According to r2SCAN+rVV10, AlN:Ca,Hf (16.7 and 16.7 cat%, respectively), layered hexagonal structure with the layers fixed flat (+2% biaxial strain relative to the wurtzite phase's (0001) plane, one Al32Ca8Hf8N48 SQS cell) has an effective coordination number of Al of 3.7, a mean bond length of Al of 1.902 Å, an effective coordination number of Ca of 4.7, a mean bond length of Ca of 2.230 Å, an effective coordination number of Hf of 4.4 and a mean bond length of Hf of 2.067 Å.
At the r2SCAN+rVV10 level, layered hexagonal (held flat) Al0.75Sc0.25N with Si on 2.08% of the cation sites and C on 2.08% of the anion sites (stress-free, one quasi-random Al35Sc12SiCN47 cell) shows an effective coordination number of Al of 4.5, a mean bond length of Al of 1.967 Å, an effective coordination number of Sc of 4.9, a mean bond length of Sc of 2.105 Å, an effective coordination number of Si of 4.1 and a mean bond length of Si of 1.836 Å.
According to r2SCAN+rVV10, AlN:Ga,Lu (4.17 and 4.17 cat%, respectively), layered hexagonal structure with the layers fixed flat (fully relaxed, single Al44Ga2Lu2N48 SQS) has an effective coordination number of Al of 4.6, a mean bond length of Al of 1.950 Å, an effective coordination number of Ga of 4.7, a mean bond length of Ga of 2.004 Å, an effective coordination number of Lu of 4.9 and a mean bond length of Lu of 2.147 Å.